Calculated properties

[r2SCAN+rVV10] SiTe2 (#217): ΔHf = 0.0 eV per atom
[r2SCANh] copper cadmium zinc sulfide CuCd2ZnS4 (#121): ΔHf = -0.7 eV per atom
[DFT-r2SCAN] tantalum tungsten carbide TaWC2 (#166): ΔHf = -0.2 eV per atom
[r2SCAN+U] Ti2O3 (Immm): ΔHf = -3.1 eV per atom; vs measured: Ti2O3 (trigonal, R-3c): formation enthalpy -1521 kJ/mol (298 K)
[DFT-HSE06] Ag4SnGe3P4H12I8Br4 (#1): ΔHf = -0.3 eV per atom
[DFT-r2SCAN] Zr5Ir3Au7 intermetallic (#8): ΔHf = -0.7 eV per atom
[DFT-r2SCAN] zinc beryllium sulfide ZnBe2S3 (#9): ΔHf = -1.1 eV per atom
[DFT-r2SCAN] Cu4Sc3GaO8 (P63/mmc): ΔHf = -2.3 eV per atom
[HSEsol] Zn2SiS4 (#20): ΔHf = -0.8 eV per atom
[DFT-r2SCAN] TaFeOsAl intermetallic (#216): ΔHf = -0.5 eV per atom
[DFT-r2SCAN] aluminum silicide Al12Si (#204): ΔHf = 0.1 eV per atom
[DFT-r2SCAN] barium lutetium sulfide BaLu2S4 (#63): ΔHf = -2.4 eV per atom
[DFT-r2SCAN] HfNi5 intermetallic (#216): ΔHf = -0.3 eV per atom
[HSE06+D3] barium silver copper telluride BaAgCuTe2 (#62): ΔHf = -0.9 eV per atom
[r2SCAN+rVV10] cesium copper gallium arsenide Cs2CuGaAs2 (#84): ΔHf = -0.5 eV per atom
[DFT-r2SCAN] 3R-LaCuO2: ΔHf = -2.5 eV per atom
[DFT-r2SCAN] titanium tungsten aluminum carbide Ti2W2AlC3 (#166): ΔHf = -0.6 eV per atom
[DFT-PBEsol] YTiSi (P4/nmm): ΔHf = -0.7 eV per atom
[r2SCAN+rVV10] Li3Sr8Cu2Si4I2Cl3 (#166): ΔHf = -1.1 eV per atom
[DFT-HSE06] copper tantalum tungsten oxide CuTaWO6 (#113): ΔHf = -2.1 eV per atom
[DFT-r2SCAN] rubidium cadmium tin sulfide Rb2CdSn2S4 (#45): ΔHf = -0.9 eV per atom
[r2SCAN+rVV10] Y5Ru2Rh2 intermetallic (#139): ΔHf = -0.6 eV per atom
[DFT-r2SCAN] yttrium gallium antimonide Y7Ga16Sb (#8): ΔHf = -0.6 eV per atom
[r2SCAN+rVV10] W2Te3Se (#187): ΔHf = -0.2 eV per atom